Crystal  Symmetry  Method  Remark  Mixing enthalpy with respect to R-3 NiTiO3 and R-3 NiZrO3 [meV atom⁻¹]
rhombohedral Ni2ZrTiO6  R3, #146  PBEsol+U  doubtful: it includes the strain energy of another functional's geometry  -1.360